{"formula": "C on O's site near the interface of amorphous Al2O3 on bixbyite In2O3(001)", "case": "0.4 Å into the amorphous Al2O3 from interface 1", "xc": "r2SCAN meta-GGA", "remark": "one site in one model; a metastable level in HSE06; includes a wider rearrangement of the stack; the same calculation in HSE06 missed its lab check", "+5/+4 thermodynamic transition level with respect to the VBM of bixbyite In2O3 [eV]": 0.34, "0/-1 thermodynamic transition level with respect to the VBM of bixbyite In2O3 [eV]": 1.57}